DFT results

Within DD-PBE0, one N atom replacing one O atom in a-InGaZnO₄ cooled at a rate of 270 K ps⁻¹ (O site originally coordinated by Ga (1.82 Å) and two In (2.13 and 2.18 Å)) (remark: a learned potential made the glass; not checked against measurements, and a related check on crystals missed; one site in one model) is found to have a V_O filling energy per ½N₂ (charge 0 vacant, -1 occupied, ε_F at the CBM, negative if energy is released) of 0.49 eV and a V_O filling energy per ½N₂ (charge +2 vacant, -1 occupied, ε_F at the CBM, negative if energy is released) of -0.63 eV.